DFT results

AuIn11Si12Se36 [C2] by r2SCAN+rVV10 -> ρ 5.15 g/cc, energy above the lowest-energy combination of other phases 19 meV/atom, E_coh 3.71 eV/atom
Zn4PS2Br [I-4] by HSE06 -> formation energy -0.8 eV/atom
Ta3TiN4 [P-6m2] by r2SCAN -> shear modulus 231 GPa, Young's modulus 562 GPa
MoNbIrO6 [P42nm] by r2SCAN+rVV10 -> V/N 11 Å^3/atom
Dy2O3 [Pnma] by r2SCAN -> formation energy -3.8 eV/atom; vs lab value: Dy2O3 (cubic, Ia-3): formation enthalpy -1862.7 kJ/mol (298 K)
BiAsO4 [I41/amd] by HSE06 -> calculated band gap Eg 4.9 eV
Bi2Si2O7 [C2/m] by PBEsol -> formation energy -2.1 eV/atom
CdHg3K8Te4(110) slab [Pm-3m] by r2SCAN+rVV10 -> surface energy γ 0.3 J/m²
ZnPt4Y [F-43m] by PBEsol -> net magnetic moment μ 0.0 μB per atom
A15 PtMo3 [Pm-3n], slab: large by RPBE (remark: −1.55 eV and −2.06 eV on other faces) -> RPBE-calculated oxygen adsorption energy ΔE_O* -1.51 eV
LuOI [P4/nmm] by r2SCAN -> net magnetic moment μ 0.0 μB per atom
Sn3Ag5Sr2 [Ibam] by r2SCAN -> ρ 7.14 g/cc, energy above the lowest-energy combination of other phases 45 meV/atom, E_coh 3.09 eV/atom, total DOS at the Fermi energy 0.36 per eV per atom
KDyP2O7·2H2O [P21/c] by r2SCAN -> ρ 3.29 g/cc, energy above the lowest-energy combination of other phases 36 meV/atom
In3YS6 [P21/m] by DD-r2SCANH with spin-orbit coupling -> smallest vertical gap relative to the band gap Eg, both from DD-r2SCANH 0.19 eV
Sn5In2Ni9K2 [P-3m1] by r2SCAN+rVV10 -> ρ 7.07 g/cc, energy above the lowest-energy combination of other phases 67 meV/atom, E_coh 3.98 eV/atom, total DOS at the Fermi energy 0.65 per eV per atom
Pt6HfY(0001) slab [R-3m] by the study of adsorption in HSE06+D4 (starting from r2SCAN's structures) -> HSE06+D4 adsorption energy of oxygen 0.60 eV